Calculated properties

With DFT-r2SCAN, we obtain for monoclinic TlMgGaI2Br4 in C2 (with the lattice vectors of TlMgInI2Br4) a minimum optical phonon frequency ω_min at the Γ point (imaginary modes negative) of 26.36 1/cm, an ε_∞ (isotropic average) of 3.905 and a n_∞ (orientational average) of 1.976.